At the ωB97M-V/SMD//B3LYP-D4 level, the Si–H bond-breaking reaction of the model silicon cluster Si(SiH3)(OH)2-H with OH⁻ in water (1 M etchant, 3 more waters treated explicitly, associative channel) (remark: this method missed its lab check; the change with temperature is unreliable) shows a free energy of activation ΔG_act (80 °C, max. rise from reactants or any prior minimum) of 43.9 kJ/mol and a base-10 logarithm of the per-bond Eyring rate in s⁻¹ at 80 °C and an etchant concentration of 1 mol L⁻¹ of 6.4. At the ωB97M-V/SMD//B3LYP-D4 level, the aqueous cleavage of the In-N bond of [In(OH)3-NH2]⁻ (a cluster model of InN in an alkali) by HF with H3O⁺ (explicit solvation by 3 extra waters, 1 molar etchant in preassociated form, bond from metal to entering group formed first) (remark: this method missed its lab check; the change with temperature is unreliable; the metal has fewer neighbors than in many solids, so may react far more easily than its film; the metal may hold too few waters; ωB97M-V's barriers on metals are below measured ones) shows a free energy of activation ΔG_act (80 °C, max. rise from reactants or any prior minimum) of 47.2 kJ/mol and a log10 of the pseudo-first-order Eyring rate constant per bond in s⁻¹ at 80 °C and 1 mol/L preassociated etchant of 5.9. At the ωB97M-V/SMD//B3LYP-D4 level, the aqueous cleavage of the Si-H bond of Si(SiH3)(SnH3)(OH)-H (a cluster model of SiGeSn) by water (3 further explicit waters, in pure water, direct path with no adduct) (remark: this method missed its lab check; the change with temperature is unreliable) shows a free energy of activation ΔG_act (80 °C, max. rise from reactants or any prior minimum) of 122.9 kJ/mol, a log10 of the reaction rate per bond in 1/s from the Eyring equation for pure water at 80 °C of -5.3, a free energy of activation ΔG_act (160 °C, max. rise from reactants or any prior minimum) of 137.2 kJ/mol and a log10 of the reaction rate per bond in 1/s from the Eyring equation for pure water at 160 °C of -3.6. At the ωB97M-V/SMD//B3LYP-D4 level, the aqueous cleavage of the Ge-Si bond of GeH-Si at a corner of a ten-atom cage cut from silicon and capped with H, as on a (111) face, with Si elsewhere (a cluster model of SiGe) by HF (3 further explicit waters, etchant at 1 mol/L, direct path with no adduct) (remark: this method missed its lab check; the change with temperature is unreliable; ωB97M-V's barriers for Ge and SiGe are far above those from measured etch rates) shows a free energy of activation ΔG_act (80 °C, max. rise from reactants or any prior minimum) of 193.0 kJ/mol and a base-10 logarithm of the per-bond Eyring rate in s⁻¹ at 80 °C and an etchant concentration of 1 mol L⁻¹ of -15.7. At the ωB97M-V/SMD//B3LYP-D4 level, the aqueous cleavage of the Si-Ge bond of Si(SiH3)2(OH)-GeH3 (a cluster model of SiGe) by HF2⁻ (3 further explicit waters, etchant at 1 mol/L, associative path) (remark: this method missed its lab check; the change with temperature is unreliable; rough, as its top isn't a saddle; ωB97M-V's barriers for Ge and SiGe are far above those from measured etch rates) shows a free energy of activation ΔG_act (80 °C, max. rise from reactants or any prior minimum) of 66.9 kJ/mol and a base-10 logarithm of the per-bond Eyring rate in s⁻¹ at 80 °C and an etchant concentration of 1 mol L⁻¹ of 3.0. According to ωB97M-V/SMD//B3LYP-D4, the aqueous cleavage of the Si-Ge bond of Si(GeH3)F2-GeH3 (a cluster model of SiGe) by water (3 further explicit waters, in pure water, associative path) (remark: this method missed its lab check; the change with temperature is unreliable; ωB97M-V's barriers for Ge and SiGe are far above those from measured etch rates) has a free energy of activation ΔG_act (80 °C, max. rise from reactants or any prior minimum) of 71.0 kJ/mol, a log10 of the reaction rate per bond in 1/s from the Eyring equation for pure water at 80 °C of 2.4, a free energy of activation ΔG_act (160 °C, max. rise from reactants or any prior minimum) of 84.1 kJ/mol and a log10 of the reaction rate per bond in 1/s from the Eyring equation for pure water at 160 °C of 2.8. According to ωB97M-V/SMD//B3LYP-D4, Si–O bond scission in Si(OH)3-OSi(OH)3, a molecular model of SiO2, via acidic hydrolysis with H3O⁺ in water (no further explicit waters, etchant at 1 mol/L, associative path) (remark: this method missed its lab check; the change with temperature is unreliable; with so few waters the separated reactants lie too high, so the etchant seems too reactive) has a free energy of activation ΔG_act (80 °C, max. rise from reactants or any prior minimum) of 87.2 kJ/mol, a base-10 logarithm of the per-bond Eyring rate in s⁻¹ at 80 °C and an etchant concentration of 1 mol L⁻¹ of 0.0, a free energy of activation ΔG_act (160 °C, max. rise from reactants or any prior minimum) of 87.2 kJ/mol and a base-10 logarithm of the per-bond Eyring rate in s⁻¹ at 160 °C and an etchant concentration of 1 mol L⁻¹ of 2.4. At the ωB97M-V/SMD//B3LYP-D4 level, the aqueous Hf(OH)3-OHf(OH)3 + HCl reaction (Hf–O cleavage, HfO2 cluster model) (explicit solvation by 3 extra waters, 1 molar etchant in preassociated form, bond from metal to entering group formed first) (remark: this method missed its lab check; the change with temperature is unreliable; the metal has fewer neighbors than in many solids, so may react far more easily than its film; the metal may hold too few waters; ωB97M-V's barriers on metals are below measured ones; forms with a further bridge, which can be much lower, were left out) shows a free energy of activation ΔG_act (80 °C, max. rise from reactants or any prior minimum) of 58.0 kJ/mol and a log10 of the pseudo-first-order Eyring rate constant per bond in s⁻¹ at 80 °C and 1 mol/L preassociated etchant of 4.3. At the ωB97M-V/SMD//B3LYP-D4 level, HF2⁻-mediated Ge–Si bond scission in the SiGe model cluster Ge(SiH3)(OH)2-SiH3 in water (1 M etchant, 2 more waters treated explicitly, associative channel) (remark: this method missed its lab check; the change with temperature is unreliable; ωB97M-V's barriers for Ge and SiGe are far above those from measured etch rates) shows a free energy of activation ΔG_act (80 °C, max. rise from reactants or any prior minimum) of 140.5 kJ/mol and a base-10 logarithm of the per-bond Eyring rate in s⁻¹ at 80 °C and an etchant concentration of 1 mol L⁻¹ of -7.9. According to ωB97M-V/SMD//B3LYP-D4, Sn–O bond cleavage in Sn(CH3)(OH)2-OSn(OH)2CH3 (tin-oxo photoresist cluster model) by HBr in aqueous solution (explicit solvation by 3 extra waters, 1 molar etchant in preassociated form, bond from metal to entering group formed first) (remark: this method missed its lab check; the change with temperature is unreliable; rough, as its top isn't a saddle; the metal has fewer neighbors than in many solids, so may react far more easily than its film; the metal may hold too few waters; ωB97M-V's barriers on metals are below measured ones; forms with a further bridge, which can be much lower, were left out) has a free energy of activation ΔG_act (80 °C, max. rise from reactants or any prior minimum) of 44.6 kJ/mol and a log10 of the pseudo-first-order Eyring rate constant per bond in s⁻¹ at 80 °C and 1 mol/L preassociated etchant of 6.3. According to ωB97M-V/SMD//B3LYP-D4, hydrolytic cleavage of the silicon–oxygen bond of the SiO2 model compound Si(OH)F2-OSiH3 facilitated by aqueous NH3 (1 M etchant, 3 more waters treated explicitly, associative channel) (remark: this method missed its lab check; the change with temperature is unreliable) has a free energy of activation ΔG_act (80 °C, max. rise from reactants or any prior minimum) of 64.5 kJ/mol and a base-10 logarithm of the per-bond Eyring rate in s⁻¹ at 80 °C and an etchant concentration of 1 mol L⁻¹ of 3.3. At the ωB97M-V/SMD//B3LYP-D4 level, the aqueous Ti(OH)2F-OTi(OH)3 + H3PO4 reaction (Ti–O cleavage, TiO2 cluster model) (microsolvated by 3 extra waters, 1 mol/L etchant, metal binds the entering ligand first) (remark: this method missed its lab check; the change with temperature is unreliable; rough, as its top isn't a saddle; the metal has fewer neighbors than in many solids, so may react far more easily than its film; the metal may hold too few waters; ωB97M-V's barriers on metals are below measured ones; forms with a further bridge, which can be much lower, were left out) shows a ΔG‡ at 80 °C (maximum rise in G from the reactants or any prior on- or off-path minimum) of 57.3 kJ/mol, a base-10 logarithm of the per-bond Eyring rate in s⁻¹ at 80 °C and an etchant concentration of 1 mol L⁻¹ of 4.4, a ΔG‡ at 160 °C (maximum rise in G from the reactants or any prior on- or off-path minimum) of 57.9 kJ/mol and a base-10 logarithm of the per-bond Eyring rate in s⁻¹ at 160 °C and an etchant concentration of 1 mol L⁻¹ of 6.0. According to ωB97M-V/SMD//B3LYP-D4, Ga–P bond scission in Ga(OH)2(H2O)-PH2, a molecular model of GaP, via acidic hydrolysis with H3O⁺ in water (no further explicit waters, etchant at 1 mol/L, hydrolysis) (remark: this method missed its lab check; the change with temperature is unreliable; the metal has fewer neighbors than in many solids, so may react far more easily than its film; the metal may hold too few waters; with so few waters the separated reactants lie too high, so the etchant seems too reactive; ωB97M-V's barriers on metals are below measured ones) has a free energy of activation ΔG_act (80 °C, max. rise from reactants or any prior minimum) of 85.3 kJ/mol, a base-10 logarithm of the per-bond Eyring rate in s⁻¹ at 80 °C and an etchant concentration of 1 mol L⁻¹ of 0.2, a free energy of activation ΔG_act (160 °C, max. rise from reactants or any prior minimum) of 86.5 kJ/mol and a base-10 logarithm of the per-bond Eyring rate in s⁻¹ at 160 °C and an etchant concentration of 1 mol L⁻¹ of 2.5. At the ωB97M-V/SMD//B3LYP-D4 level, HF-induced cleavage of the Si–H bond in a Si(OSiH3)2(SiH3)-H cluster representing native silicon oxide in water (1 M etchant, 3 more waters treated explicitly, associative channel) (remark: this method missed its lab check; the change with temperature is unreliable) shows a free energy of activation ΔG_act (80 °C, max. rise from reactants or any prior minimum) of 87.8 kJ/mol and a base-10 logarithm of the per-bond Eyring rate in s⁻¹ at 80 °C and an etchant concentration of 1 mol L⁻¹ of -0.1. At the ωB97M-V/SMD//B3LYP-D4 level, Si–N bond cleavage by F⁻ in the silicon nitride cluster model Si(NH2)3-NHSi(OH)3 in aqueous solution (1 M etchant, 3 more waters treated explicitly, associative channel) (remark: this method missed its lab check; the change with temperature is unreliable; ωB97M-V's Si-N barriers are far below those from measured etch rates) shows a free energy of activation ΔG_act (80 °C, max. rise from reactants or any prior minimum) of 62.1 kJ/mol and a base-10 logarithm of the per-bond Eyring rate in s⁻¹ at 80 °C and an etchant concentration of 1 mol L⁻¹ of 3.7. At the ωB97M-V/SMD//B3LYP-D4 level, the aqueous Si(CH2SiH3)(OH)2-NHSiH3 + H3PO4 reaction (Si–N cleavage, SiCN cluster model) (1 M etchant, 3 more waters treated explicitly, associative channel) (remark: this method missed its lab check; the change with temperature is unreliable; ωB97M-V's Si-N barriers are far below those from measured etch rates) shows a free energy of activation ΔG_act (80 °C, max. rise from reactants or any prior minimum) of 51.8 kJ/mol, a base-10 logarithm of the per-bond Eyring rate in s⁻¹ at 80 °C and an etchant concentration of 1 mol L⁻¹ of 5.2, a free energy of activation ΔG_act (160 °C, max. rise from reactants or any prior minimum) of 70.0 kJ/mol and a base-10 logarithm of the per-bond Eyring rate in s⁻¹ at 160 °C and an etchant concentration of 1 mol L⁻¹ of 4.5. According to ωB97M-V/SMD//B3LYP-D4, HF-induced rupture of the Zn–O bond of Zn(OH)(H2O)2–OIn(OH)2(H2O) in aqueous medium (cluster representing an oxide of In, Ga, Zn or Sn, like IGZO or ITO) (microsolvated by 3 extra waters, 1 mol/L etchant, metal binds the entering ligand first) (remark: this method missed its lab check; the change with temperature is unreliable; the metal has fewer neighbors than in many solids, so may react far more easily than its film; the metal may hold too few waters; ωB97M-V's barriers on metals are below measured ones; forms with a further bridge, which can be much lower, were left out) has a free energy of activation ΔG_act (80 °C, max. rise from reactants or any prior minimum) of 36.6 kJ/mol and a base-10 logarithm of the per-bond Eyring rate in s⁻¹ at 80 °C and an etchant concentration of 1 mol L⁻¹ of 7.5. According to ωB97M-V/SMD//B3LYP-D4, splitting of Si(CH3)(OH)2–OSiH3 (a cluster mimicking low-k organosilica) at the Si–O bond by HF and H3O⁺ acting together in water (associative route in 1 M pre-associated etchant with 3 extra explicit solvent waters) (remark: this method missed its lab check; the change with temperature is unreliable) has a free energy of activation ΔG_act (80 °C, max. rise from reactants or any prior minimum) of 73.8 kJ/mol and a log10 of the pseudo-first-order Eyring rate constant per bond in s⁻¹ at 80 °C and 1 mol/L preassociated etchant of 2.0. At the ωB97M-V/SMD//B3LYP-D4 level, the Si-Si bond-breaking attack of HF2⁻(aq) on the SiH2(OH)-Si(OH)3 cluster model of silicon (1 M etchant, 3 more waters treated explicitly, associative channel) (remark: this method missed its lab check; the change with temperature is unreliable; B3LYP-D4 and ωB97M-V disagree, so the saddle may be misplaced) shows a free energy of activation ΔG_act (80 °C, max. rise from reactants or any prior minimum) of 84.4 kJ/mol and a base-10 logarithm of the per-bond Eyring rate in s⁻¹ at 80 °C and an etchant concentration of 1 mol L⁻¹ of 0.4. At the ωB97M-V/SMD//B3LYP-D4 level, the aqueous cleavage of the B-N bond of B(OH)2-NHB(NH2)2 (a cluster model of boron nitride) by water (model with 3 extra explicit waters, reacting associatively in pure water) (remark: this method missed its lab check; the change with temperature is unreliable) shows a free energy of activation ΔG_act (80 °C, max. rise from reactants or any prior minimum) of 101.5 kJ/mol, a log10 of the reaction rate per bond in 1/s from the Eyring equation for pure water at 80 °C of -2.1, a free energy of activation ΔG_act (160 °C, max. rise from reactants or any prior minimum) of 117.1 kJ/mol and a log10 of the reaction rate per bond in 1/s from the Eyring equation for pure water at 160 °C of -1.2. According to ωB97M-V/SMD//B3LYP-D4, the aqueous cleavage of the Si-N bond of Si(OH)3-NH2 (a cluster model of silicon nitride) by water (helped by NH4⁺) (1 M etchant, 3 more waters treated explicitly, associative channel) (remark: this method missed its lab check; the change with temperature is unreliable; ωB97M-V's Si-N barriers are far below those from measured etch rates) has a free energy of activation ΔG_act (80 °C, max. rise from reactants or any prior minimum) of 49.2 kJ/mol and a base-10 logarithm of the per-bond Eyring rate in s⁻¹ at 80 °C and an etchant concentration of 1 mol L⁻¹ of 5.6. According to ωB97M-V/SMD//B3LYP-D4, the aqueous cleavage of the Ga-O bond of Ga(OH)2(H2O)-OIn(OH)2(H2O) (a cluster model of an oxide of In, Ga, Zn or Sn, such as IGZO or ITO) by H2O2 (keeping its O-O bond) (3 further explicit waters, etchant at 1 mol/L, a path on which the metal first binds the new group) (remark: this method missed its lab check; the change with temperature is unreliable; the metal has fewer neighbors than in many solids, so may react far more easily than its film; the metal may hold too few waters; ωB97M-V's barriers on metals are below measured ones; forms with a further bridge, which can be much lower, were left out) has a free energy of activation ΔG_act (80 °C, max. rise from reactants or any prior minimum) of 39.6 kJ/mol and a base-10 logarithm of the per-bond Eyring rate in s⁻¹ at 80 °C and an etchant concentration of 1 mol L⁻¹ of 7.0. At the ωB97M-V/SMD//B3LYP-D4 level, the aqueous cleavage of the Ge-H bond of GeF3-H by F⁻ (3 further explicit waters, etchant at 1 mol/L, associative path) (remark: this method missed its lab check; the change with temperature is unreliable; ωB97M-V's barriers for Ge and SiGe are far above those from measured etch rates) shows a ΔG‡ at 80 °C (maximum rise in G from the reactants or any prior on- or off-path minimum) of 96.7 kJ/mol and a base-10 logarithm of the per-bond Eyring rate in s⁻¹ at 80 °C and an etchant concentration of 1 mol L⁻¹ of -1.4. At the ωB97M-V/SMD//B3LYP-D4 level, water-induced Si–N bond scission in aqueous Si(NH2)3-NHCH3 (a molecular model of SiCN) (model with 3 extra explicit waters, reacting associatively in pure water) (remark: this method missed its lab check; the change with temperature is unreliable; ωB97M-V's Si-N barriers are far below those from measured etch rates) shows a free energy of activation ΔG_act (80 °C, max. rise from reactants or any prior minimum) of 72.2 kJ/mol, a log10 of the reaction rate per bond in 1/s from the Eyring equation for pure water at 80 °C of 2.2, a free energy of activation ΔG_act (160 °C, max. rise from reactants or any prior minimum) of 85.4 kJ/mol and a log10 of the reaction rate per bond in 1/s from the Eyring equation for pure water at 160 °C of 2.7.